DFT results

At the r2SCAN, intrinsic part, bands filled at 300 K level, half-Heusler NiZnSb shows a r2SCAN SHC of 475 ħ/e S/cm and a σSH (r2SCAN, spin ∥ spin current) of 0 ħ/e S/cm. At the r2SCAN, intrinsic part, bands filled at 300 K level, tetragonal Ta5Si3 shows a r2SCAN SHC of -848 ħ/e S/cm and a σSH (r2SCAN, spin ∥ spin current) of 16 ħ/e S/cm. At the r2SCAN, intrinsic part, bands filled at 300 K level, TaSe4 (space group C2/c) shows a r2SCAN SHC of -5 ħ/e S/cm and a σSH (r2SCAN, spin ∥ spin current) of 82 ħ/e S/cm. At the r2SCAN, intrinsic part, bands filled at 300 K level, ScTe5 (space group Cmcm) shows a r2SCAN SHC of 59 ħ/e S/cm. According to r2SCAN, intrinsic part, bands filled at 300 K, Sr5Si7 (space group P21/m) has a r2SCAN SHC of -21 ħ/e S/cm and a σSH (r2SCAN, spin ∥ spin current) of 39 ħ/e S/cm. According to r2SCAN, intrinsic part, bands filled at 300 K, Pt4Ag7 (space group Cm) has a r2SCAN SHC of 817 ħ/e S/cm and a σSH (r2SCAN, spin ∥ spin current) of 392 ħ/e S/cm. According to r2SCAN, intrinsic part, bands filled at 300 K, Ca3YPd4 (space group Pm) has a r2SCAN SHC of 59 ħ/e S/cm. At the r2SCAN, intrinsic part, bands filled at 300 K level, Ca5Ga3 (space group I4/mcm) (remark: without its moments) shows a r2SCAN SHC of 50 ħ/e S/cm.